* chalcopyrite BeSnAs2 (space group I-42d): HSE06 calculated bandgap energy 1.33 eV
* SrGa2O4 (space group P21/c): r2SCAN with the gap of HSE06, with independent particles optical constant k of the film at 193 nm 0.27, thin-film refractive index (n) at λ = 193 nm 2.00
* In8Hf2O15 (space group C2/c), (110) surface: r2SCAN specific surface energy 0.52 J m-2
* MgHf2N3 (space group P-3m1): r2SCAN, from the optical spectrum Drude plasma energy ħω_p 4.65 eV
* Ru3OsSi4 (space group Im-3m): phonons alone in PBEsol, at 300 K, with spin-orbit coupling phonon-limited electrical resistivity at 300 K including spin-orbit coupling 5.03 μΩ-cm, conduction-electron mean free path at 300 K with spin-orbit effects included 37.9 nm
* ThTeSe2 (space group P21/m): an optimally tuned hybrid with spin-orbit coupling calculated bandgap energy 1.13 eV
* Li5Te4F (space group I-4): r2SCAN+rVV10, from the Fermi surface ⟨ω_p⟩ 5.28 eV
* Li3Pd2 (space group R-3m): rev-vdW-DF2 mass density 5.68 g/cc, electronic DOS g(E_F) 0.224 per eV per atom
* Sm4TaN5 (space group C2/m): r2SCAN optical transmission window width above the lowest-energy plasmon 0.00 eV, hyperbolic window width ΔE 0.00 eV, CIE 1976 a,b chroma 22, lightness L* 43, a* 13, b* color value (+ yellow, − blue) -18
* RbCu2TaTe4 (space group Ama2), temperature: 300: Boltzmann equation in PET-MAD, on a structure that the potential relaxed and DFT didn't off-diagonal share of the lattice thermal conductivity at 300 K in an MLIP-based BTE calculation 21.08 %, four-phonon scattering rate normalized to the total rate for heat-carrying phonons at 300 K (BTE with MLP force constants) 16.8 %, Λ at κ_cum/κ_L = 0.5 (MLP-based phonon BTE, 300 K) 7.0 nm, κ_L along a at 300 K (MLIP, BTE) 0.28 W m⁻¹ K⁻¹, bb component of the lattice thermal conductivity tensor at 300 K (BTE with MLIP force constants) 0.19 W m⁻¹ K⁻¹, c-axis lattice thermal conductivity at 300 K from the Boltzmann transport equation with a machine-learned potential 0.59 W m⁻¹ K⁻¹
* Cd4TeSe3 (space group Pmm2): perturbation theory (r2SCAN) electronic relative permittivity ε_el provided to AMSET 6.9
* Sc2MgTiB4N2 (space group P2/m): r2SCAN heat of formation -1.20 eV per atom